Simulation summary

* Sn3SiGe4 (Amm2), neutral Ge vacancy (site 3 of 3), 32-atom cell: vdW-DF-cx density of states within about 0.4 eV of the Fermi level 0.238 states/eV per atom
* Mo3Ir (Pm-3n): DFT (PBEsol) density of states within about 0.4 eV of the Fermi level 1.039 states/eV per atom
* Ca2Pt3PdZn4 (P-4m2, #115), Au substitutional on Zn (Au_Zn) (site 2 of 3), 1 in every 16 substituted: SCAN+rVV10 density of states within about 0.4 eV of the Fermi level 0.293 states/eV per atom
* γ2-Mn5Al8 (R3m), V substituting for Al (next to 9 Al and 3 Mn), 1 in 16: r2SCAN+rVV10 (remark: doubtful) density of states within about 0.4 eV of the Fermi level 0.465 states/eV per atom, spin polarisation near the Fermi level -14.64 %, net spin moment of the cell 27.24 μB, largest spin moment on one atom 3.402 μB
* SrMg2Rh2 (P4/mbm, #127), neutral Sr vacancy (V_Sr), 30-atom simulation cell: HSE06 hybrid DFT density of states within about 0.4 eV of the Fermi level 0.361 states/eV per atom
* Y4Ag (I4/mmm), neutral Ag interstitial, 25-atom cell: r2SCAN meta-GGA density of states within about 0.4 eV of the Fermi level 1.285 states/eV per atom
* indium monobismuthide (P4/nmm, #129), P substitutional on Bi (P_Bi), doped with 25% phosphorus: HSE06 hybrid DFT density of states within about 0.4 eV of the Fermi level 0.302 states/eV per atom
* Ti5Ga2N3 (R-3m, #166), neutral Ti vacancy (V_Ti) (site 2 of 3), 40-atom simulation cell: BEEF-vdW density of states within about 0.4 eV of the Fermi level 0.464 states/eV per atom